Computed values

Formula & Method & Formation energy [eV/atom] \\
\hline
cubic elpasolite Cs$_2$KYF$_6$ & r2SCAN0 & -3.7 \\